According to r²SCAN, wurtzite GaAs (element: H) has an average binding energy of interstitial H of -0.41 eV, a volume expansion upon H insertion of 114.8 % and a hydrogen uptake in atoms per formula unit of 3.